* Rb + Hg system (two neutral atoms in free space), most stable electronic state found within the spin-unrestricted approach: scalar-relativistic r2SCAN difference between the numbers of majority- and minority-spin electrons at 0.35 Å 3, difference between the numbers of majority- and minority-spin electrons at 0.4 Å 5, difference between the numbers of majority- and minority-spin electrons at 0.45 Å 3, difference between the numbers of majority- and minority-spin electrons at 0.5 Å 3, difference between the numbers of majority- and minority-spin electrons at 0.6 Å 3, difference between the numbers of majority- and minority-spin electrons at 0.7 Å 3
* an isolated pair of neutral He and Sr atoms, lowest electronic state found, spin-unrestricted: scalar-relativistic ωB97M-V (remark: unlike r2SCAN's) difference between the numbers of majority- and minority-spin electrons at 0.5 Å 0.00
* an isolated pair of neutral Sr and Cd atoms, lowest electronic state found, spin-unrestricted: scalar-relativistic MP2 (remark: unlike r2SCAN's) difference between the numbers of majority- and minority-spin electrons at 2.4 Å 0.00, difference between the numbers of majority- and minority-spin electrons at 2.6 Å 0.00
* isolated neutral Ca–Ca diatomic system, most stable electronic state found within the spin-unrestricted approach: scalar-relativistic LDA (remark: unlike r2SCAN's) difference between the numbers of majority- and minority-spin electrons at 0.25 Å 0.00, difference between the numbers of majority- and minority-spin electrons at 0.35 Å 0.00, difference between the numbers of majority- and minority-spin electrons at 0.5 Å 2, difference between the numbers of majority- and minority-spin electrons at 2.8 Å 2, difference between the numbers of majority- and minority-spin electrons at 3 Å 2
* an isolated pair of neutral N and Os atoms, lowest electronic state found, spin-unrestricted: scalar-relativistic Hartree-Fock (remark: unlike r2SCAN's) difference between the numbers of majority- and minority-spin electrons at 0.2 Å 3, difference between the numbers of majority- and minority-spin electrons at 0.25 Å 3
* Kr + Ta system (two neutral atoms in free space), most stable electronic state found within the spin-unrestricted approach: scalar-relativistic Hartree-Fock (remark: unlike r2SCAN's) difference between the numbers of majority- and minority-spin electrons at 0.4 Å 3, difference between the numbers of majority- and minority-spin electrons at 0.5 Å 3, difference between the numbers of majority- and minority-spin electrons at 0.6 Å 3, difference between the numbers of majority- and minority-spin electrons at 0.7 Å 3, difference between the numbers of majority- and minority-spin electrons at 0.8 Å 3, difference between the numbers of majority- and minority-spin electrons at 0.9 Å 3
* Ca + Mo system (two neutral atoms in free space), most stable electronic state found within the spin-unrestricted approach: scalar-relativistic r2SCAN (remark: spin-contaminated, so the true ground state's may differ) difference between the numbers of majority- and minority-spin electrons at 0.25 Å 2, difference between the numbers of majority- and minority-spin electrons at 1.3 Å 0.00, difference between the numbers of majority- and minority-spin electrons at 1.4 Å 0.00, difference between the numbers of majority- and minority-spin electrons at 1.5 Å 0.00, difference between the numbers of majority- and minority-spin electrons at 1.6 Å 0.00, difference between the numbers of majority- and minority-spin electrons at 1.8 Å 0.00
* an isolated pair of neutral Ru and Cd atoms, lowest electronic state found, spin-unrestricted: scalar-relativistic r2SCAN (remark: spin-contaminated, so the true ground state's may differ) difference between the numbers of majority- and minority-spin electrons at 1.2 Å 0.00
* Rh + W system (two neutral atoms in free space), most stable electronic state found within the spin-unrestricted approach: scalar-relativistic MP2 (remark: less sure, as one determinant describes the pair poorly; unlike r2SCAN's) difference between the numbers of majority- and minority-spin electrons at 2 Å 1
* Cl + Bi system (two neutral atoms in free space), most stable electronic state found within the spin-unrestricted approach: scalar-relativistic Hartree-Fock (remark: unlike r2SCAN's) difference between the numbers of majority- and minority-spin electrons at 0.45 Å 2, difference between the numbers of majority- and minority-spin electrons at 0.6 Å 4
* an isolated pair of neutral Li and Bi atoms, lowest electronic state found, spin-unrestricted: scalar-relativistic r2SCAN difference between the numbers of majority- and minority-spin electrons at 0.9 Å 0.00, difference between the numbers of majority- and minority-spin electrons at 1 Å 0.00, difference between the numbers of majority- and minority-spin electrons at 1.1 Å 0.00, difference between the numbers of majority- and minority-spin electrons at 1.2 Å 0.00, difference between the numbers of majority- and minority-spin electrons at 1.3 Å 0.00, difference between the numbers of majority- and minority-spin electrons at 1.4 Å 0.00
* Re + Hg system (two neutral atoms in free space), most stable electronic state found within the spin-unrestricted approach: scalar-relativistic LDA (remark: unlike r2SCAN's) difference between the numbers of majority- and minority-spin electrons at 0.7 Å 1, difference between the numbers of majority- and minority-spin electrons at 0.8 Å 1
* an isolated pair of neutral Cs and Lu atoms, lowest electronic state found, spin-unrestricted: scalar-relativistic ωB97M-V (remark: unlike r2SCAN's) difference between the numbers of majority- and minority-spin electrons at 0.45 Å 2, difference between the numbers of majority- and minority-spin electrons at 0.5 Å 2, difference between the numbers of majority- and minority-spin electrons at 1.4 Å 2, difference between the numbers of majority- and minority-spin electrons at 1.5 Å 2, difference between the numbers of majority- and minority-spin electrons at 1.6 Å 2
* Ti + Br system (two neutral atoms in free space), most stable electronic state found within the spin-unrestricted approach: scalar-relativistic Hartree-Fock (remark: unlike r2SCAN's) difference between the numbers of majority- and minority-spin electrons at 0.9 Å 5
* P + Ta system (two neutral atoms in free space), most stable electronic state found within the spin-unrestricted approach: scalar-relativistic LDA (remark: unlike r2SCAN's) difference between the numbers of majority- and minority-spin electrons at 1.4 Å 2
* an isolated pair of neutral Br and Xe atoms, lowest electronic state found, spin-unrestricted: scalar-relativistic ωB97M-V (remark: unlike r2SCAN's) difference between the numbers of majority- and minority-spin electrons at 0.5 Å 3
* an isolated pair of neutral Cl and Mo atoms, lowest electronic state found, spin-unrestricted: scalar-relativistic r2SCAN difference between the numbers of majority- and minority-spin electrons at 0.6 Å 3, difference between the numbers of majority- and minority-spin electrons at 0.7 Å 1, difference between the numbers of majority- and minority-spin electrons at 0.8 Å 3, difference between the numbers of majority- and minority-spin electrons at 0.9 Å 3, difference between the numbers of majority- and minority-spin electrons at 1 Å 1, difference between the numbers of majority- and minority-spin electrons at 1.1 Å 1
* Ti + Te system (two neutral atoms in free space), most stable electronic state found within the spin-unrestricted approach: scalar-relativistic MP2 (remark: unlike r2SCAN's) difference between the numbers of majority- and minority-spin electrons at 1.1 Å 0.00, difference between the numbers of majority- and minority-spin electrons at 1.8 Å 0.00
* Al + Os system (two neutral atoms in free space), most stable electronic state found within the spin-unrestricted approach: scalar-relativistic r2SCAN difference between the numbers of majority- and minority-spin electrons at 0.25 Å 1, difference between the numbers of majority- and minority-spin electrons at 0.3 Å 1, difference between the numbers of majority- and minority-spin electrons at 0.35 Å 1, difference between the numbers of majority- and minority-spin electrons at 0.4 Å 1, difference between the numbers of majority- and minority-spin electrons at 0.45 Å 1, difference between the numbers of majority- and minority-spin electrons at 0.5 Å 1
* Rb + W system (two neutral atoms in free space), most stable electronic state found within the spin-unrestricted approach: scalar-relativistic Hartree-Fock (remark: unlike r2SCAN's) difference between the numbers of majority- and minority-spin electrons at 0.35 Å 1, difference between the numbers of majority- and minority-spin electrons at 1.2 Å 3, difference between the numbers of majority- and minority-spin electrons at 1.5 Å 5, difference between the numbers of majority- and minority-spin electrons at 1.6 Å 5
* Al + Pd system (two neutral atoms in free space), most stable electronic state found within the spin-unrestricted approach: scalar-relativistic LDA (remark: unlike r2SCAN's) difference between the numbers of majority- and minority-spin electrons at 0.7 Å 1
* Cd + Sb system (two neutral atoms in free space), most stable electronic state found within the spin-unrestricted approach: scalar-relativistic r2SCAN difference between the numbers of majority- and minority-spin electrons at 2.6 Å 3, difference between the numbers of majority- and minority-spin electrons at 2.8 Å 3
* P + Sn system (two neutral atoms in free space), most stable electronic state found within the spin-unrestricted approach: scalar-relativistic r2SCAN difference between the numbers of majority- and minority-spin electrons at 1.2 Å 1, difference between the numbers of majority- and minority-spin electrons at 1.3 Å 1, difference between the numbers of majority- and minority-spin electrons at 1.4 Å 1, difference between the numbers of majority- and minority-spin electrons at 1.5 Å 1, difference between the numbers of majority- and minority-spin electrons at 1.6 Å 1, difference between the numbers of majority- and minority-spin electrons at 1.8 Å 1
* Al + Zn system (two neutral atoms in free space), most stable electronic state found within the spin-unrestricted approach: scalar-relativistic r2SCAN difference between the numbers of majority- and minority-spin electrons at 0.5 Å 1, difference between the numbers of majority- and minority-spin electrons at 0.6 Å 1, difference between the numbers of majority- and minority-spin electrons at 0.8 Å 3, difference between the numbers of majority- and minority-spin electrons at 0.9 Å 3, difference between the numbers of majority- and minority-spin electrons at 1 Å 3, difference between the numbers of majority- and minority-spin electrons at 1.1 Å 3
* K + Rb system (two neutral atoms in free space), most stable electronic state found within the spin-unrestricted approach: scalar-relativistic r2SCAN difference between the numbers of majority- and minority-spin electrons at 2.2 Å 0.00, difference between the numbers of majority- and minority-spin electrons at 2.4 Å 0.00, difference between the numbers of majority- and minority-spin electrons at 2.6 Å 0.00, difference between the numbers of majority- and minority-spin electrons at 2.8 Å 0.00, difference between the numbers of majority- and minority-spin electrons at 3 Å 0.00, difference between the numbers of majority- and minority-spin electrons at 3.25 Å 0.00
* P + Re system (two neutral atoms in free space), most stable electronic state found within the spin-unrestricted approach: scalar-relativistic r2SCAN difference between the numbers of majority- and minority-spin electrons at 0.25 Å 0.00, difference between the numbers of majority- and minority-spin electrons at 0.3 Å 2, difference between the numbers of majority- and minority-spin electrons at 0.35 Å 2, difference between the numbers of majority- and minority-spin electrons at 0.4 Å 0.00, difference between the numbers of majority- and minority-spin electrons at 0.45 Å 0.00, difference between the numbers of majority- and minority-spin electrons at 0.5 Å 0.00
* an isolated pair of neutral K and Mn atoms, lowest electronic state found, spin-unrestricted: scalar-relativistic PBE0 (remark: unlike r2SCAN's) difference between the numbers of majority- and minority-spin electrons at 1.2 Å 2, difference between the numbers of majority- and minority-spin electrons at 1.3 Å 2, difference between the numbers of majority- and minority-spin electrons at 1.4 Å 2, difference between the numbers of majority- and minority-spin electrons at 2.8 Å 6, difference between the numbers of majority- and minority-spin electrons at 3 Å 6
* an isolated pair of neutral Ne and Kr atoms, lowest electronic state found, spin-unrestricted: scalar-relativistic r2SCAN difference between the numbers of majority- and minority-spin electrons at 0.45 Å 0.00, difference between the numbers of majority- and minority-spin electrons at 0.5 Å 0.00, difference between the numbers of majority- and minority-spin electrons at 0.6 Å 0.00, difference between the numbers of majority- and minority-spin electrons at 0.7 Å 0.00, difference between the numbers of majority- and minority-spin electrons at 0.8 Å 0.00, difference between the numbers of majority- and minority-spin electrons at 0.9 Å 0.00
* an isolated pair of neutral Cu and Rh atoms, lowest electronic state found, spin-unrestricted: scalar-relativistic MP2 (remark: less sure, as one determinant describes the pair poorly; unlike r2SCAN's) difference between the numbers of majority- and minority-spin electrons at 0.5 Å 2
* Mo + I system (two neutral atoms in free space), most stable electronic state found within the spin-unrestricted approach: scalar-relativistic Hartree-Fock (remark: unlike r2SCAN's) difference between the numbers of majority- and minority-spin electrons at 0.4 Å 3, difference between the numbers of majority- and minority-spin electrons at 1.3 Å 5, difference between the numbers of majority- and minority-spin electrons at 1.4 Å 5, difference between the numbers of majority- and minority-spin electrons at 1.5 Å 5
* an isolated pair of neutral Zr and Lu atoms, lowest electronic state found, spin-unrestricted: scalar-relativistic r2SCAN difference between the numbers of majority- and minority-spin electrons at 2.4 Å 5
* Si + Ni system (two neutral atoms in free space), most stable electronic state found within the spin-unrestricted approach: scalar-relativistic r2SCAN difference between the numbers of majority- and minority-spin electrons at 1.1 Å 2, difference between the numbers of majority- and minority-spin electrons at 1.2 Å 2, difference between the numbers of majority- and minority-spin electrons at 1.3 Å 2, difference between the numbers of majority- and minority-spin electrons at 1.4 Å 0.00, difference between the numbers of majority- and minority-spin electrons at 1.5 Å 0.00, difference between the numbers of majority- and minority-spin electrons at 1.6 Å 0.00